We ran MACE-MPA-0 (machine-learned potential) on NZnZr<sub>2</sub> in Cmcm and found that its volume per atom is 15.7 Å^3/atom.
We ran HSEsol on CNb<sub>6</sub>P<sub>2</sub> in C2/m and found that its theoretical bandgap energy is 0.00 eV.
We ran HSE on a neutral sulfur antisite on the vanadium site (S<sub>V</sub>) in S<sub>4</sub>SnV in P2<sub>1</sub>/c (relative to the pure elements, supercell of 24 atoms) (remark: doubtful: it includes the strain energy of another functional's geometry) and found that its formation energy E<sub>f</sub> is 5.56 eV.
When a (1 0 0) slab of Ba<sub>2</sub>F<sub>6</sub>Pb in Immm (t<sub>film</sub> = 8.6 Å) is calculated with HISS, the E<sub>vac</sub> − E<sub>CBM</sub> is 0.57 eV.